Relaxed structures from a DFT study of interstitial O near the interface of amorphous HfO2 on amorphous In2O3

They can include metastable forms and reference structures, such as a clean host or a free molecule. Learned potentials proposed many of the starting structures, and made any amorphous part.

A periodic cell (Hf40In52O159, charge +1, net moment 1 μB), relaxed in r2SCAN:
251
Lattice="11 0 0 0 11 0 0 0 26.2338" pbc="T T T"
O 10.883 9.501 0.011
Hf 7.72 8.148 0.233
O 9.537 7.149 0.262
O 5.839 9.45 0.266
O 0.012 4.598 0.419
Hf 5.649 5.452 0.358
In 1.845 5.705 0.52
O 3.949 6.42 0.513
In 9.846 0.243 0.624
O 1.082 0.848 0.554
O 7.741 0.878 0.741
O 2.736 3.688 0.993
O 2.797 9.688 1.102
In 5.748 0.321 1.4
In 0.779 2.929 1.412
In 4.296 8.276 1.376
O 3.802 1.27 1.589
O 6.574 7.139 1.658
O 8.672 9.325 1.696
O 9.924 2 1.864
In 10.737 8.309 1.89
In 7.938 2.856 2.041
O 1.558 7.26 2.027
O 5.606 4.591 2.142
In 2.138 0.165 2.432
O 6.104 2.006 2.639
In 4.193 3.064 2.699
O 1.032 4.791 2.927
O 0.19 10.225 3.025
O 8.277 4.698 3.054
O 5.666 10.135 3.245
O 1.412 1.969 3.277
O 4.297 7.486 3.358
In 7.546 9.128 3.401
In 6.534 5.936 3.478
In 10.164 5.367 3.627
In 2.39 6.414 3.731
O 10.152 7.506 3.822
In 10.315 1.398 3.876
O 8.264 1.943 4.058
O 3.505 4.497 4.182
In 6.348 0.931 4.547
O 2.665 10.542 4.486
O 4.344 1.977 4.649
O 7.303 7.51 4.566
O 10.447 3.368 4.719
In 1.568 3.603 4.671
In 4.239 9.05 4.796
In 0.758 9.521 4.953
O 7.868 10.424 4.977
O 2.241 8.015 5.193
In 8.329 3.548 5.442
O 6.413 4.988 5.422
O 9.275 5.41 5.632
O 1.304 5.548 5.638
O 10.726 0.472 5.677
In 4.809 3.689 5.809
In 9.043 7.435 5.858
In 3.172 0.86 6.106
O 6.72 2.368 6.213
O 5.093 10.686 6.177
O 1.827 2.611 6.498
O 10.396 8.954 6.473
O 4.625 7.879 6.554
In 8.996 10.578 6.654
In 2.657 6.724 6.897
In 10.803 4.952 7.085
In 6.008 6.31 7.125
O 4.158 5.162 7.233
O 7.513 7.891 7.274
O 9.656 3.093 7.436
In 0.316 1.564 7.511
O 4.197 2.307 7.456
O 1.875 10.921 7.587
In 5.951 1.259 7.786
O 9.982 6.669 7.886
In 5.729 9.257 7.858
O 7.414 10.74 8.098
O 1.542 5.083 8.313
O 10.122 0.082 8.407
In 2.93 3.589 8.487
O 1.842 7.799 8.47
In 0.349 9.224 8.534
O 7.265 5.118 8.577
O 4.693 10.877 8.983
In 8.33 7.074 9.107
O 5.757 7.559 9.109
In 8.462 3.294 9.204
O 1.454 2.165 9.383
O 6.527 2.361 9.522
In 2.646 0.305 9.554
O 9.585 8.803 9.702
O 10.272 4.323 9.773
In 1.57 6.332 9.976
In 8.647 10.75 9.989
In 5.955 4.537 10.145
O 10.222 5.628 10.08
O 3.964 4.233 10.174
O 1.357 9.933 10.398
O 9.325 1.835 10.576
In 5.591 0.765 10.783
O 6.671 9.956 10.828
In 0.371 2.832 11.108
In 5.676 7.972 11.128
O 7.762 4.251 11.238
O 3.28 7.253 11.161
O 7.874 7.298 11.169
O 3.618 1.056 11.278
O 1.623 4.713 11.505
O 0.52 7.227 11.549
O 5.674 5.909 11.751
In 9.684 8.25 11.808
In 1.951 8.72 11.976
In 3.647 5.344 12.087
O 9.012 10.277 12.053
O 6.71 1.194 12.438
In 8.256 2.603 12.386
O 10.217 3.704 12.743
In 7.637 5.841 12.735
O 1.044 1.673 12.795
In 3.11 2.131 12.973
In 0.209 5.545 12.965
O 5.771 8.645 13.138
O 4.434 3.662 13.151
In 7.112 10.25 13.166
O 9.464 6.789 13.396
O 0.186 9.068 13.36
O 3.15 9.128 13.573
In 10.211 10.855 13.648
O 9.263 1.65 13.993
O 7.19 3.517 14.139
O 1.509 4.093 14.241
O 3.963 6.107 14.173
O 3.668 1.009 14.605
Hf 0.153 2.688 14.569
O 6.69 6.039 14.586
O 8.766 9.408 14.633
Hf 5.391 4.337 14.838
O 0.767 6.508 14.77
Hf 4.528 8.13 14.759
In 2.234 10.472 14.864
O 6.886 0.385 15.117
O 0.491 0.584 15.167
Hf 10.46 8.036 15.171
Hf 2.41 5.55 15.547
Hf 7.938 2.25 15.597
O 9.683 3.677 15.609
O 1.212 8.874 15.748
O 6.235 8.483 15.785
O 3.568 3.893 15.927
O 3.88 9.78 16.093
Hf 4.931 0.659 16.205
O 5.898 2.646 16.245
O 9.206 6.558 16.255
O 3.356 7.229 16.345
Hf 7.148 6.859 16.46
Hf 8.053 10.102 16.487
O 9.139 0.852 16.555
O 0.905 2.501 16.578
O 5.694 5.382 16.724
O 10.014 9.355 16.872
Hf 9.404 4.76 17.27
Hf 0.097 0.831 17.409
O 1.729 5.103 17.384
Hf 2.274 8.555 17.418
O 8.046 3.259 17.453
O 6.254 10.759 17.478
O 3.654 1.211 17.622
Hf 2.57 3.17 17.659
O 7.81 8.398 17.758
O 1.506 10.457 17.878
Hf 6.255 4.015 18.022
O 0.65 7.522 18.125
O 7.661 5.639 18.245
O 4.404 3.481 18.555
O 10.605 4.484 18.782
Hf 9.913 8.653 18.813
O 8.486 10.411 18.798
O 1.49 1.723 18.941
O 10.07 1.603 19.032
Hf 6.572 9.705 19.131
O 3.176 9.098 19.207
Hf 2.926 0.197 19.381
Hf 1.199 5.863 19.379
O 5.834 7.871 19.363
O 3.132 6.336 19.546
O 2.134 3.935 19.643
O 9.052 7.231 19.9
O 4.972 10.761 19.906
Hf 0.233 2.966 20.14
O 6.14 4.491 20.087
Hf 7.147 6.429 20.22
O 10.499 9.934 20.241
Hf 8.946 0.621 20.427
Hf 4.097 3.692 20.533
Hf 4.031 7.707 20.509
O 7.21 1.821 20.589
O 0.501 7.449 20.646
O 3.666 1.731 20.783
O 7.2 10.258 21.053
O 0.283 4.934 21.184
O 1.924 10.786 21.203
O 9.585 2.506 21.345
O 8.437 5.153 21.281
Hf 5.635 0.799 21.543
O 5.483 6.68 21.495
Hf 0.848 9.129 21.726
Hf 7.457 3.51 21.835
Hf 9.902 6.552 21.843
O 1.095 2.495 21.992
O 3.201 4.746 21.983
O 7.806 7.603 21.999
O 2.783 8.101 22.031
O 5.378 2.869 22.15
O 9.333 0.14 22.373
O 10.016 8.544 22.637
O 4.262 10.941 22.723
Hf 2.476 1.085 22.823
Hf 8.057 9.573 22.889
Hf 1.323 4.462 23.023
O 6.463 4.807 23.191
O 0.665 6.478 23.198
Hf 10.236 1.805 23.29
Hf 6.48 6.827 23.381
O 6.791 0.344 23.509
O 8.212 2.792 23.517
Hf 4.446 4.419 23.625
O 6.165 8.858 23.623
O 0.818 0.618 23.821
O 3.002 2.84 23.816
O 1.162 9.062 23.81
O 9.233 6.292 23.896
O 4.553 6.462 23.931
O 10.76 3.675 24.012
Hf 2.629 7.333 23.986
O 2.505 5.245 24.515
Hf 5.034 10.317 24.529
Hf 10.482 7.888 24.682
O 8.587 9.022 24.804
O 3.15 0.443 24.857
O 3.535 8.923 24.91
O 9.364 1.136 25.021
Hf 7.439 1.784 25.105
In 9.417 4.777 25.349
O 6.895 6.575 25.412
O 5.006 3.883 25.507
O 5.502 1.119 25.592
O 1.295 7.396 25.592
Hf 1.789 10.104 25.552
In 3.563 2.245 25.878
O 7.829 3.632 26.196

A periodic cell (Hf40In52O159, charge -1, net moment 1 μB), relaxed in r2SCAN:
251
Lattice="11 0 0 0 11 0 0 0 26.2338" pbc="T T T"
O 10.785 9.407 0.004
Hf 5.372 5.563 0.081
Hf 7.631 8.167 0.223
O 5.801 9.538 0.222
O 3.636 6.469 0.397
O 9.401 7.135 0.356
O 0.924 0.735 0.531
In 9.662 0.141 0.638
O 7.59 0.927 0.741
O 2.429 3.463 0.723
O 10.784 4.545 0.712
In 1.731 5.525 0.825
O 2.582 9.625 1.084
In 4.2 8.343 1.168
In 0.571 2.708 1.429
In 5.686 0.362 1.461
O 6.211 7.247 1.46
O 3.73 1.248 1.562
O 8.535 9.408 1.669
O 5.452 4.648 1.841
O 9.759 1.763 1.954
In 7.847 2.894 1.993
In 10.553 8.414 1.95
O 0.744 6.75 2.408
In 2.096 0.089 2.468
In 4.084 3.194 2.53
O 5.958 2.106 2.724
O 2.603 4.806 2.879
O 8.118 4.869 2.994
O 3.843 7.795 3.148
In 6.295 6.083 3.182
O 0.39 9.919 3.154
O 1.292 1.801 3.304
In 10.062 5.659 3.255
O 5.785 10.28 3.308
O 10.886 3.791 3.431
In 7.683 9.112 3.618
O 9.342 7.699 3.746
O 8.162 2.211 4.016
In 2.248 6.651 3.973
In 10.201 1.721 4.095
In 1.754 3.64 4.479
O 6.354 7.771 4.47
O 2.856 10.684 4.528
In 6.43 1.046 4.593
O 3.753 2.677 4.606
In 4.417 9.122 4.697
O 5.928 5.041 4.881
O 8.022 10.628 4.952
In 7.854 3.968 5.165
O 0.157 5.985 5.163
In 0.999 9.789 5.18
O 2.324 8.137 5.465
O 9.926 3.409 5.565
O 2.852 5.325 5.554
O 10.683 0.498 5.698
In 4.553 4.076 6.048
O 8.209 5.807 5.982
In 9.654 7.272 5.994
In 3.189 1.129 6.091
O 6.459 2.679 6.112
O 5.171 0.171 6.17
O 1.56 2.737 6.378
In 6.375 6.757 6.439
O 4.779 8.304 6.639
O 10.675 8.989 6.589
In 8.972 10.339 6.746
In 0.012 4.69 6.888
O 7.969 8.323 7.047
In 3.067 6.866 7.135
O 4.05 2.562 7.537
O 4.854 5.632 7.488
O 1.942 0.034 7.589
In 0.285 1.545 7.552
In 5.978 1.61 7.815
O 9.972 3.144 7.912
O 10.155 6.38 8.002
In 5.788 9.59 7.964
O 7.424 0.001 8.114
O 1.743 5.119 8.091
O 10.13 0.052 8.454
O 1.862 7.783 8.581
In 0.534 9.377 8.588
O 7.631 5.28 8.764
In 2.835 3.592 8.88
O 4.729 0.14 9.023
In 8.297 7.29 9.001
O 6.191 7.905 9.084
O 1.442 2.136 9.464
In 0.666 6.264 9.493
O 6.555 2.559 9.584
In 8.88 3.769 9.564
In 2.73 0.409 9.652
O 9.751 8.76 9.669
In 6.071 4.724 9.945
In 8.656 10.895 10.012
O 4.114 4.351 10.209
O 10.63 4.645 10.392
O 1.458 10.01 10.455
O 9.367 1.916 10.705
In 5.62 1.059 10.874
O 6.688 10.177 10.858
In 5.76 8.104 11.126
In 0.356 2.8 11.211
O 7.99 7.42 11.179
O 3.661 7.468 11.231
O 3.62 1.319 11.345
O 7.82 4.305 11.402
O 0.647 7.079 11.415
O 5.807 6.002 11.643
In 9.815 8.256 11.772
O 1.943 4.304 11.877
In 2.084 8.605 11.867
In 3.782 5.46 12.01
O 9.103 10.284 12.011
O 6.765 1.272 12.547
In 8.307 2.659 12.533
In 7.685 5.972 12.702
In 0.283 5.441 12.814
O 0.939 1.498 12.858
O 10.277 3.638 12.996
In 2.982 2.429 13.063
In 7.219 10.309 13.15
O 4.589 3.721 13.162
O 5.885 8.697 13.183
O 0.286 9.012 13.263
O 9.584 6.781 13.364
In 10.429 10.903 13.47
O 3.184 9.086 13.563
O 9.26 1.526 14.083
O 3.992 6.117 14.158
O 7.271 3.47 14.303
O 1.648 3.823 14.422
O 3.644 1.068 14.608
O 6.728 6.024 14.56
O 8.857 9.342 14.619
Hf 0.145 2.588 14.68
O 0.84 6.378 14.662
Hf 4.586 8.106 14.714
Hf 5.473 4.292 14.839
In 2.28 10.444 14.818
O 6.907 0.308 15.147
Hf 10.504 7.956 15.087
O 0.506 0.474 15.243
Hf 2.471 5.49 15.528
Hf 7.961 2.141 15.692
O 9.703 3.56 15.737
O 1.245 8.779 15.715
O 6.287 8.426 15.815
O 3.664 3.867 15.985
O 3.912 9.739 16.062
Hf 4.935 0.612 16.178
O 9.255 6.48 16.25
O 5.927 2.558 16.319
Hf 7.192 6.792 16.445
O 3.41 7.168 16.358
Hf 8.085 9.988 16.457
O 9.147 0.74 16.64
O 0.895 2.392 16.694
O 5.754 5.34 16.734
O 10.043 9.255 16.894
Hf 9.412 4.698 17.324
Hf 0.105 0.695 17.439
O 1.762 5.043 17.38
Hf 2.294 8.466 17.401
O 6.269 10.679 17.472
O 3.652 1.123 17.625
Hf 2.596 3.09 17.634
O 8.063 3.182 17.555
O 7.827 8.305 17.793
O 1.539 10.344 17.897
Hf 6.263 3.948 18.027
O 0.691 7.442 18.173
O 7.679 5.583 18.272
O 4.426 3.375 18.569
O 10.631 4.406 18.813
Hf 9.92 8.566 18.82
O 8.502 10.304 18.836
O 1.5 1.587 19.01
O 10.077 1.502 19.066
Hf 6.573 9.626 19.113
O 3.193 8.966 19.239
Hf 2.933 0.087 19.376
Hf 1.234 5.773 19.389
O 5.838 7.797 19.452
O 2.138 3.827 19.623
O 3.172 6.207 19.629
O 9.106 7.111 19.916
O 4.977 10.697 19.889
Hf 0.244 2.862 20.137
O 6.154 4.423 20.099
Hf 7.163 6.357 20.223
O 10.512 9.809 20.285
Hf 8.947 0.525 20.437
Hf 4.092 3.589 20.518
O 7.214 1.723 20.58
Hf 4.024 7.606 20.602
O 0.559 7.338 20.714
O 3.639 1.632 20.81
O 7.182 10.171 21.058
O 0.297 4.838 21.202
O 1.938 10.629 21.224
O 8.444 5.082 21.314
O 9.572 2.433 21.36
Hf 5.631 0.705 21.535
O 5.489 6.569 21.576
Hf 7.474 3.418 21.808
Hf 0.868 8.993 21.802
O 3.195 4.651 21.948
Hf 9.924 6.461 21.866
O 1.053 2.382 22.01
O 7.828 7.544 21.989
O 5.392 2.779 22.125
O 2.808 7.941 22.185
O 9.313 0.057 22.385
O 10.026 8.452 22.692
O 4.25 10.826 22.694
Hf 2.461 0.969 22.782
Hf 8.037 9.497 22.886
Hf 1.318 4.359 23.027
O 6.489 4.693 23.197
Hf 10.201 1.719 23.308
O 0.609 6.347 23.27
Hf 6.576 6.707 23.396
O 6.761 0.245 23.492
O 8.213 2.7 23.501
Hf 4.453 4.306 23.555
O 6.147 8.741 23.639
O 3.019 2.72 23.728
O 0.781 0.477 23.801
O 9.158 6.206 23.925
O 1.149 8.877 23.936
O 10.784 3.564 24.108
O 4.664 6.303 24.156
Hf 2.61 7.184 24.199
O 2.55 5.114 24.429
Hf 5.01 10.239 24.517
O 3.104 0.334 24.803
Hf 10.435 7.769 24.76
O 8.534 8.949 24.806
O 9.278 1.012 25.015
O 3.53 8.822 25.037
Hf 7.365 1.737 25.081
In 9.409 4.701 25.386
O 6.942 6.504 25.423
O 5.427 1.08 25.521
O 4.947 3.79 25.454
Hf 1.66 10.128 25.547
O 1.156 7.105 25.728
In 3.51 2.151 25.791
O 7.859 3.523 26.156

A periodic cell (Hf40In52O159, charge -1, net moment 1 μB), relaxed in r2SCAN:
251
Lattice="11 0 0 0 11 0 0 0 26.2338" pbc="T T T"
O 10.862 9.534 0.01
Hf 5.435 5.532 0.217
Hf 7.713 8.202 0.238
O 5.846 9.533 0.224
O 10.989 4.623 0.339
O 9.492 7.193 0.26
O 1.063 0.876 0.532
In 9.799 0.294 0.621
O 3.812 6.548 0.64
O 7.681 1.004 0.781
In 1.723 5.786 0.804
O 2.717 3.722 0.933
O 2.76 9.735 1.093
In 5.744 0.41 1.42
In 0.742 2.957 1.364
In 4.362 8.423 1.438
O 3.808 1.323 1.564
O 8.651 9.475 1.635
O 9.893 2.042 1.838
O 6.524 7.39 1.807
O 5.739 4.584 1.906
In 7.893 2.912 2.046
In 10.629 8.518 1.987
O 1.308 7.361 2.206
In 2.135 0.201 2.449
In 4.217 3.184 2.573
O 6.056 2.073 2.816
O 0.974 4.768 2.793
O 8.262 4.716 3.076
O 1.369 2.016 3.227
O 5.776 10.233 3.189
O 0.232 10.282 3.187
In 7.476 8.976 3.313
O 4.051 7.973 3.422
O 3.434 5.073 3.465
In 6.512 5.878 3.493
In 10.163 5.401 3.572
O 9.682 7.508 3.612
In 10.367 1.47 3.877
In 2.302 6.868 3.922
O 8.356 2 4.075
O 4.576 5.347 4.358
In 6.595 0.859 4.531
O 2.739 10.735 4.486
O 3.75 2.698 4.614
In 1.712 3.696 4.588
O 10.523 3.487 4.729
O 6.998 7.529 4.678
O 8.03 10.271 4.894
In 4.331 9.266 5.016
In 0.929 9.847 5.269
In 8.435 3.608 5.538
O 1.532 5.648 5.536
O 6.749 5.007 5.613
O 2.309 8.258 5.555
O 10.681 0.578 5.734
O 9.456 5.591 5.659
In 8.935 7.571 5.667
O 5.122 0.068 5.945
In 5.017 3.824 5.898
In 3.179 1.132 6.046
O 6.717 2.379 6.11
O 1.739 2.754 6.538
O 10.424 8.896 6.481
In 9.033 10.535 6.661
O 4.77 8.152 6.812
In 10.926 4.962 6.995
In 6.134 6.449 7.102
In 2.801 6.828 7.13
O 4.33 5.305 7.304
O 7.709 7.926 7.345
O 4.264 2.432 7.417
O 9.675 3.137 7.398
O 1.905 10.969 7.426
In 0.315 1.606 7.563
In 5.992 1.305 7.737
O 7.452 10.787 8.033
O 1.687 5.106 8.16
O 10.246 6.517 8.332
In 5.921 9.242 8.316
O 10.181 0.025 8.425
In 2.961 3.578 8.535
O 7.42 5.061 8.609
In 0.286 9.092 8.597
O 1.823 7.733 8.73
O 4.665 10.937 8.874
In 8.371 6.996 9.162
O 5.987 7.332 9.204
In 8.713 3.417 9.311
O 1.531 2.119 9.389
In 2.623 0.244 9.486
O 6.618 2.305 9.525
In 0.781 6.022 9.784
O 9.542 8.786 9.775
O 10.481 4.317 9.924
In 8.655 10.749 9.978
In 6.047 4.47 10.099
O 4.061 4.085 10.206
O 1.298 9.96 10.436
O 6.609 9.819 10.463
O 9.356 1.732 10.643
In 5.606 0.706 10.724
In 0.356 2.869 11.091
In 5.731 7.833 11.239
O 3.626 0.906 11.275
O 7.83 4.157 11.272
O 7.944 7.182 11.258
O 3.606 7.35 11.319
O 1.661 4.707 11.542
O 0.476 7.133 11.509
O 5.753 5.745 11.811
In 2.03 8.58 11.811
In 9.675 8.216 11.878
In 3.661 5.321 11.966
O 8.941 10.225 12.091
O 6.711 1.018 12.411
In 8.229 2.478 12.389
O 0.992 1.599 12.751
In 7.732 5.687 12.781
In 3.128 2.042 12.913
O 10.206 3.66 12.858
In 0.241 5.486 13.006
In 10.496 0.015 13.246
O 4.361 3.629 13.169
O 5.801 8.687 13.184
O 0.157 9.062 13.335
In 7.196 10.205 13.363
O 9.511 6.741 13.469
O 3.069 9.054 13.561
O 9.242 1.541 14
O 7.155 3.445 14.105
O 4.003 6.059 14.206
O 1.482 4.037 14.301
O 3.647 0.971 14.599
Hf 0.104 2.662 14.602
O 6.775 5.965 14.608
Hf 4.473 8.089 14.727
Hf 5.358 4.319 14.806
O 0.804 6.516 14.766
O 8.676 9.239 14.761
In 2.202 10.419 14.836
O 0.471 0.548 15.124
O 6.877 0.376 15.172
Hf 10.44 8.041 15.154
Hf 7.918 2.239 15.604
O 9.642 3.651 15.636
Hf 2.408 5.522 15.551
O 6.11 8.399 15.849
O 1.178 8.855 15.78
O 3.558 3.857 15.947
O 3.831 9.763 16.1
Hf 4.893 0.626 16.209
O 5.879 2.63 16.245
O 9.25 6.561 16.312
O 3.32 7.207 16.348
Hf 7.141 6.846 16.436
Hf 8.075 10.113 16.533
O 9.114 0.875 16.594
O 0.86 2.448 16.61
O 5.667 5.381 16.708
O 10.057 9.468 16.95
Hf 9.38 4.754 17.291
Hf 0.067 0.745 17.396
O 1.709 5.077 17.39
Hf 2.269 8.535 17.428
O 8.009 3.256 17.466
O 6.216 10.714 17.482
O 3.638 1.186 17.631
Hf 2.538 3.131 17.647
O 7.823 8.387 17.763
O 1.529 10.427 17.901
Hf 6.214 4.014 17.998
O 7.629 5.635 18.245
O 0.642 7.511 18.171
O 4.378 3.45 18.551
O 10.583 4.461 18.798
Hf 9.9 8.629 18.822
O 8.44 10.401 18.822
O 10.067 1.55 19.035
O 1.478 1.677 18.96
Hf 6.537 9.677 19.135
O 3.166 9.045 19.251
Hf 2.906 0.16 19.391
Hf 1.186 5.837 19.393
O 5.813 7.839 19.41
O 2.107 3.9 19.634
O 3.126 6.288 19.582
O 9.054 7.181 19.901
O 4.952 10.752 19.902
Hf 0.221 2.928 20.128
O 6.112 4.486 20.082
Hf 7.129 6.41 20.226
O 10.475 9.889 20.26
Hf 8.915 0.606 20.422
Hf 4.07 3.659 20.517
O 7.183 1.799 20.573
Hf 4.011 7.656 20.568
O 0.508 7.415 20.7
O 3.628 1.704 20.801
O 7.163 10.238 21.056
O 0.275 4.92 21.19
O 1.906 10.737 21.215
O 9.557 2.493 21.327
O 8.414 5.139 21.296
Hf 5.615 0.773 21.549
O 5.477 6.653 21.575
Hf 7.434 3.487 21.811
Hf 0.835 9.091 21.766
O 3.182 4.734 21.945
Hf 9.874 6.542 21.858
O 1.06 2.464 21.985
O 7.797 7.612 21.975
O 5.361 2.856 22.133
O 2.77 8.022 22.107
O 9.305 0.125 22.362
O 10.001 8.534 22.664
O 4.234 10.903 22.708
Hf 2.457 1.062 22.809
Hf 8.029 9.566 22.886
Hf 1.295 4.449 23.024
O 6.468 4.775 23.204
Hf 10.205 1.781 23.275
O 0.541 6.427 23.286
Hf 6.577 6.781 23.43
O 6.753 0.319 23.479
O 8.187 2.751 23.477
Hf 4.425 4.421 23.576
O 6.161 8.814 23.641
O 0.79 0.585 23.804
O 2.971 2.832 23.781
O 9.058 6.311 23.885
O 1.153 9.01 23.856
O 10.717 3.651 23.984
O 4.639 6.414 24.123
Hf 2.633 7.308 24.092
O 2.531 5.241 24.429
Hf 5.031 10.306 24.53
Hf 10.459 7.877 24.727
O 3.131 0.44 24.83
O 8.565 9.04 24.804
O 3.534 8.924 24.94
O 9.307 1.097 24.998
Hf 7.405 1.819 25.101
In 9.386 4.781 25.308
O 4.96 3.869 25.457
O 6.875 6.591 25.512
O 5.477 1.141 25.558
Hf 1.765 10.127 25.567
O 1.272 7.345 25.656
In 3.515 2.249 25.842
O 7.869 3.596 26.138

A periodic cell (Hf40In52O159, charge -1, net moment 1 μB), relaxed in r2SCAN:
251
Lattice="11 0 0 0 11 0 0 0 26.2338" pbc="T T T"
O 10.791 9.481 0.047
O 5.762 9.402 0.233
O 10.965 4.512 0.309
Hf 5.384 5.497 0.282
O 9.438 7.144 0.297
Hf 7.635 8.082 0.27
In 9.826 0.283 0.539
O 1.041 0.807 0.547
O 7.749 0.733 0.61
O 3.669 6.404 0.652
In 1.603 5.736 0.838
O 2.72 3.573 0.982
O 2.643 9.612 1.127
In 0.75 2.881 1.337
In 5.843 0.189 1.418
In 4.245 8.293 1.372
O 3.844 1.124 1.612
O 6.292 7.13 1.638
O 9.872 1.988 1.839
O 8.421 9.285 1.76
In 7.94 2.948 1.969
O 5.691 4.459 1.958
In 10.412 8.526 2.054
O 1.011 7.304 2.242
In 2.106 0.129 2.46
O 6.242 1.885 2.571
In 4.348 2.897 2.641
O 8.354 4.874 2.727
O 0.906 4.779 2.811
O 1.311 1.955 3.243
O 0.158 10.28 3.231
O 3.848 7.789 3.335
O 5.756 10.099 3.326
In 6.564 5.762 3.37
In 7.525 8.861 3.646
In 10.071 5.471 3.68
O 9.338 7.638 3.81
In 10.282 1.468 3.876
O 3.605 4.292 3.948
O 8.325 2.21 4.043
In 2.047 6.935 3.951
In 1.653 3.657 4.476
O 2.768 10.728 4.502
In 6.54 0.894 4.552
O 6.42 7.38 4.626
O 4.681 1.957 4.739
O 10.564 3.618 4.936
In 4.343 9.114 4.868
O 8.075 10.429 4.886
O 6.427 4.637 5.304
O 0.233 6.45 5.269
In 0.904 9.946 5.279
O 2.22 5.564 5.511
O 2.252 8.353 5.554
In 8.323 3.493 5.71
O 8.88 5.482 5.724
O 10.705 0.731 5.752
In 4.572 3.828 5.75
In 9.43 7.5 6.04
In 3.373 0.943 6.161
O 5.176 10.678 6.263
O 7.42 1.748 6.443
O 2.006 2.672 6.361
O 10.425 9.222 6.619
In 6.232 6.402 6.65
O 4.674 7.972 6.701
In 8.909 10.874 6.722
In 10.789 4.939 6.805
In 2.828 6.92 7.132
O 7.651 7.93 7.094
O 4.367 5.311 7.248
In 0.427 1.734 7.533
O 4.371 2.459 7.461
O 9.76 3.197 7.539
O 1.922 0.021 7.581
In 6.077 1.375 7.951
O 1.554 5.123 8.023
In 5.732 9.353 7.955
O 10.028 6.546 8.074
O 7.424 10.683 8.264
O 10.149 0.289 8.462
In 3.016 3.74 8.484
O 7.388 5.182 8.559
O 1.692 7.82 8.622
In 0.389 9.456 8.603
O 4.708 0.037 9.073
In 8.197 7.231 9.065
O 6.041 7.735 9.187
O 1.567 2.296 9.343
In 8.762 3.613 9.398
In 0.595 6.221 9.536
In 2.692 0.462 9.645
O 6.639 2.447 9.657
O 9.607 8.882 9.687
In 8.662 10.866 10.035
O 4.065 4.305 10.132
In 6.059 4.606 10.078
O 10.476 4.552 10.115
O 1.382 10.081 10.461
O 9.384 1.91 10.67
In 5.578 0.93 10.945
O 6.631 10.079 10.983
In 0.392 2.95 11.106
O 7.964 7.345 11.187
O 3.586 7.459 11.235
In 5.681 8.071 11.209
O 7.828 4.323 11.311
O 3.592 1.248 11.389
O 0.511 7.138 11.399
O 1.77 4.602 11.698
O 5.755 5.95 11.71
In 9.733 8.285 11.794
In 2.014 8.626 11.836
In 3.698 5.444 11.96
O 9.06 10.309 12.052
In 8.307 2.66 12.454
O 6.772 1.263 12.557
O 0.939 1.607 12.747
In 7.673 5.918 12.737
O 10.243 3.713 12.918
In 0.248 5.529 12.898
In 2.991 2.351 13.099
O 4.508 3.723 13.122
O 5.856 8.662 13.249
In 7.198 10.285 13.207
In 10.514 0.018 13.311
O 0.232 9.06 13.263
O 9.533 6.816 13.398
O 3.134 9.08 13.542
O 9.271 1.573 14.026
O 7.233 3.518 14.212
O 3.98 6.1 14.169
O 1.633 3.877 14.299
O 3.636 1.039 14.608
Hf 0.113 2.656 14.631
O 6.723 6.041 14.58
O 0.795 6.421 14.722
Hf 4.527 8.103 14.734
O 8.751 9.29 14.669
Hf 5.42 4.33 14.809
In 2.25 10.433 14.816
O 0.502 0.537 15.144
Hf 10.44 8.02 15.113
O 6.889 0.342 15.15
Hf 2.439 5.504 15.529
Hf 7.934 2.197 15.622
O 9.681 3.634 15.679
O 1.199 8.819 15.713
O 3.615 3.864 15.947
O 6.171 8.422 15.883
O 3.862 9.756 16.072
Hf 4.916 0.626 16.19
O 5.9 2.598 16.261
O 9.237 6.535 16.27
O 3.345 7.18 16.353
Hf 7.151 6.829 16.456
Hf 8.071 10.057 16.477
O 9.129 0.814 16.588
O 0.88 2.431 16.628
O 5.704 5.36 16.715
O 10.044 9.363 16.902
Hf 9.383 4.739 17.302
Hf 0.081 0.731 17.391
O 1.739 5.055 17.374
Hf 2.252 8.5 17.396
O 8.032 3.222 17.488
O 6.238 10.71 17.477
O 3.651 1.154 17.628
Hf 2.569 3.11 17.639
O 7.834 8.35 17.771
O 1.52 10.392 17.871
Hf 6.235 3.98 18.005
O 0.645 7.47 18.151
O 7.643 5.608 18.262
O 4.4 3.414 18.556
O 10.604 4.431 18.785
Hf 9.893 8.595 18.81
O 8.463 10.355 18.804
O 10.073 1.514 19.023
O 1.49 1.639 18.958
Hf 6.55 9.639 19.109
O 3.154 9.005 19.212
Hf 2.909 0.117 19.373
Hf 1.202 5.805 19.382
O 5.816 7.803 19.399
O 2.123 3.864 19.621
O 3.132 6.256 19.606
O 9.041 7.168 19.916
O 4.946 10.678 19.905
Hf 0.231 2.89 20.107
O 6.12 4.444 20.092
Hf 7.12 6.378 20.245
O 10.479 9.853 20.256
Hf 8.922 0.553 20.408
Hf 4.083 3.608 20.524
O 7.179 1.74 20.566
Hf 4.004 7.651 20.562
O 0.5 7.383 20.688
O 3.641 1.649 20.787
O 7.166 10.175 21.044
O 0.282 4.878 21.171
O 1.914 10.681 21.206
O 9.564 2.443 21.298
O 8.426 5.09 21.286
Hf 5.614 0.714 21.538
O 5.45 6.629 21.563
Hf 7.426 3.441 21.795
Hf 0.821 9.052 21.771
Hf 9.878 6.493 21.851
O 1.075 2.416 21.968
O 3.187 4.662 21.957
O 7.782 7.538 22.003
O 5.363 2.785 22.134
O 2.758 7.995 22.113
O 9.29 0.067 22.35
O 9.979 8.482 22.673
O 4.227 10.86 22.719
Hf 2.457 1.01 22.808
Hf 8.014 9.501 22.884
Hf 1.296 4.399 23
Hf 10.217 1.735 23.223
O 6.438 4.733 23.164
O 0.574 6.385 23.251
Hf 6.507 6.735 23.432
O 6.748 0.253 23.478
O 8.179 2.701 23.453
Hf 4.412 4.343 23.609
O 6.109 8.768 23.619
O 0.786 0.517 23.774
O 2.997 2.745 23.801
O 10.712 3.601 23.945
O 9.111 6.24 23.903
O 1.11 8.945 23.877
O 4.586 6.359 24.127
Hf 2.575 7.225 24.085
O 2.502 5.162 24.431
Hf 4.985 10.234 24.529
Hf 10.4 7.808 24.748
O 8.488 8.936 24.815
O 3.102 0.356 24.864
O 9.357 1.084 24.935
O 3.487 8.84 24.976
Hf 7.401 1.691 25.051
In 9.36 4.665 25.266
O 4.97 3.813 25.487
O 6.846 6.463 25.471
O 5.47 1.04 25.578
Hf 1.724 10.042 25.571
O 1.211 7.276 25.665
In 3.556 2.16 25.881
O 7.869 3.465 26.106
